DFT results

Al$_{2}$F$_{3}$ [C2/m]
functional: DFT-r2SCAN
density: 2.209 g/cm³
mean distance to the nearest neighbour: 1.811 Å
lattice constant b: 3.623 Å
lattice constant c: 6.996 Å
β of the conventional cell: 105.3 °
mean distance from the Al site to its 5 nearest neighbours: 2.207 Å

PuSb [Fm-3m], +0.75% biaxial strain in the (001) plane
functional: DFT-PBEsol
density: 10.37 g/cm³
mean distance to the nearest neighbour: 3.066 Å
shortest distance from Sb to its first shell of neighbours: 3.066 Å
longest distance from Sb to its first shell of neighbours: 3.090 Å
strain normal to the (001) plane: -0.038 %
expt.: unstrained PuSb (fcc, Fm-3m): density = 9.86 g/cm³

Sc3In3Sb2Se4 [P-1]
functional: DFT-r2SCAN
density: 5.474 g/cm³
mean distance to the nearest neighbour: 2.765 Å
lattice constant a: 6.957 Å
lattice constant b: 7.154 Å
lattice constant c: 7.424 Å
mean distance from the Se site to its 6 nearest neighbours: 2.985 Å

SrCuSCl [P4/nmm]
functional: DFT-HSE06
density: 4.269 g/cm³
mean distance to the nearest neighbour: 2.681 Å
lattice constant a: 4.396 Å
lattice constant c: 8.804 Å
mean distance from the Cl site to its 4 nearest neighbours: 2.886 Å

Al$_{2}$CrNb$_{3}$C$_{2}$ [P3m1]
functional: DFT-PBEsol
density: 6.297 g/cm³
mean distance to the nearest neighbour: 2.265 Å
lattice constant a: 3.040 Å
lattice constant c: 13.47 Å
mean distance from the Nb site to its 3 nearest neighbours: 2.163 Å

MgCd$_{5}$Te$_{5}$S [Cm]
functional: DFT-r2SCAN
density: 6.351 g/cm³
mean distance to the nearest neighbour: 2.785 Å
lattice constant a: 7.492 Å
lattice constant b: 12.64 Å
lattice constant c: 7.396 Å
β of the conventional cell: 110.2 °

AlInBSb$_{3}$ [Cc]
functional: DFT-PBEsol
density: 5.405 g/cm³
mean distance to the nearest neighbour: 2.439 Å
lattice constant a: 7.350 Å
lattice constant b: 12.64 Å
lattice constant c: 7.355 Å
β of the conventional cell: 111.3 °

Cd2HgBeTe4 [Cm]
functional: DFT-HSE06
density: 6.191 g/cm³
mean distance to the nearest neighbour: 2.643 Å
lattice constant a: 14.83 Å
lattice constant b: 4.448 Å
lattice constant c: 7.787 Å
β of the conventional cell: 99.38 °

InGaO3 [P61]
functional: DFT-r2SCAN
density: 4.869 g/cm³
mean distance to the nearest neighbour: 1.887 Å
lattice constant a: 6.008 Å
lattice constant c: 15.22 Å
mean distance from the O site to its 3 nearest neighbours: 2.009 Å

V$_{3}$Te$_{4}$Se$_{2}$ [P3m1]
functional: rVV10
density: 5.986 g/cm³
mean distance to the nearest neighbour: 2.675 Å
lattice constant a: 3.565 Å
lattice constant c: 20.70 Å
mean distance from the Te site to its 3 nearest neighbours: 2.721 Å

GaIn$_{2}$Sb$_{3}$ [C2/m], Immm order
functional: DFT-r2SCAN
density: 6.888 g/cm³
mean distance to the nearest neighbour: 2.943 Å

SbNbO$_{4}$ [C2/c]
functional: DFT-r2SCAN
density: 5.900 g/cm³
mean distance to the nearest neighbour: 1.987 Å
lattice constant a: 7.001 Å
lattice constant b: 11.19 Å
lattice constant c: 4.973 Å
mean distance from the Sb site to its 8 nearest neighbours: 2.481 Å
expt.: SbNbO4 (stibiocolumbite, Pna21): density = 5.68 g/cm³

Ga$_{2}$Pt$_{4}$ZrMg [Amm2]
functional: DFT-r2SCAN
density: 13.04 g/cm³
mean distance to the nearest neighbour: 2.612 Å
lattice constant a: 7.187 Å
lattice constant b: 3.412 Å
lattice constant c: 10.75 Å
mean distance from the Zr site to its 13 nearest neighbours: 2.971 Å

CaSr$_{2}$Br$_{6}$ [C2/m]
functional: HSE06+D3
density: 3.701 g/cm³
mean distance to the nearest neighbour: 2.971 Å
lattice constant a: 17.50 Å
lattice constant b: 4.538 Å
lattice constant c: 7.853 Å
β of the conventional cell: 91.51 °

Ni$_{9}$FeTi$_{2}$ [P4/mmm]
functional: DFT-r2SCAN
density: 8.385 g/cm³
mean distance to the nearest neighbour: 2.497 Å
lattice constant a: 3.556 Å
lattice constant c: 10.65 Å
mean distance from the Ti site to its 12 nearest neighbours: 2.524 Å

ZnSr$_{2}$H$_{6}$ [I4/mmm]
functional: DFT-HSE06
density: 3.846 g/cm³
mean distance to the nearest neighbour: 2.072 Å
lattice constant a: 3.924 Å
lattice constant c: 13.83 Å
mean distance from the H site to its first shell of neighbours: 2.465 Å